Simulation summary

| compound | space group | functional | excess of the least direct gap over the band gap by DD-r2SCANH [eV] |
|---|---|---|---|
| Tl6Se2IBr | Pmn21 | DD-r2SCANH with spin-orbit coupling | 0.29 |
| RbBr₂F | P6₃/mmc, No. 194 | DD-r2SCANH with spin-orbit coupling | 0.00 |
| johachidolite CaAlB₃O₇ | - | DD-r2SCANH | 0.00 |
| Hf(HPO₃)₂ | P2₁/c, No. 14 | DD-r2SCANH with spin-orbit coupling | 0.07 |
| Ti(SO₃)(SO₄) | P3, No. 143 | DD-r2SCANH | 0.04 |
| alpha-sodium molybdate | - | DD-r2SCANH with spin-orbit coupling | 0.02 |
| PbOF | C2/c, No. 15 | DD-r2SCANH with spin-orbit coupling | 0.24 |
| rubidium aluminum molybdate (RbAlMo₂O₈) | C2/m, No. 12 | DD-r2SCANH with spin-orbit coupling | 0.03 |
| beta-magnesium molybdate | - | DD-r2SCANH with spin-orbit coupling | 0.05 |
| GaSbO4 | P-421m | DD-r2SCANH with spin-orbit coupling | 0.00 |
| Ruddlesden-Popper NaYTiO₄ | Pbcm, No. 57 | DD-r2SCANH with spin-orbit coupling | 0.00 |
| potassium orthovanadate (K₃VO₄) | P2₁3, No. 198 | DD-r2SCANH | 0.00 |